Simulation summary

When a neutral P_B center (next to 2 N) in B4N3P (Amm2) (64-atom cell, μ_i = μ_i(pure element)) is calculated with r2SCAN, the ΔE_f is 6.43 eV.
When a neutral F_i center in CsPd2F5 (C2/m) (32-atom cell, μ_i = μ_i(pure element)) is calculated with PET-MAD-S 1.6 (machine-learned potential), the ΔE_f is -1.51 eV.